Calculated properties

At the PBEsol on HSE06 geometries level, the N_{O}-Y_{Hf} associate in monoclinic hafnium oxide (charge -1, spin 1/2, on the O site with 4 Hf at a mean 2.20 Å, about C1 symmetry, nucleus: O with 3 Hf at 2.04 to 2.15 Å, 2.79 Å from the atom with the most spin) (remark: this charge is never the stable one) shows an isotropic part of the ¹⁷O hyperfine tensor of -6.47 MHz, a uniaxial hyperfine constant b of the oxygen-17 nucleus (A∥ = a + 2b) of -7.51 MHz, a ¹⁷O C_Q of -0.53 MHz and a net unpaired spin inside the atomic Voronoi polyhedron of 0.048 electrons.